Computed values

ZnSb₂ [Pna2₁]; DFT-HSE06; calculated bandgap energy: 1.2 eV
Eu2Mg3Cu6In8 [R-3m]; a learned potential, on a structure that the potential relaxed and DFT didn't; volume of the MLFF-optimized structure without DFT optimization: 19.74 Å^3/atom; MLIP formation energy (MLIP-relaxed structure, no DFT relaxation): -0.181 eV per atom; MLIP energy above competing phases (MLIP-relaxed structure, no DFT relaxation): 96 meV per atom